DFT results

monoclinic RbCrTeS (Cm) by SCAN (remark: doubtful: it includes the strain energy of another functional's geometry) => enthalpy of mixing ΔH<sub>mix</sub> from the R3m end members RbCrS<sub>2</sub> and RbCrTe<sub>2</sub> 65.75 meV atom⁻¹